First-principles data

formula & space group & method & remark & electron effective mass m* [m₀] \\
\hline
Al3GaTe6 & P1 & r2SCAN & - & 0.32 \\
cubic Mg4InNbO8 & F-43m, #216 & TASK & doubtful & 3.73 \\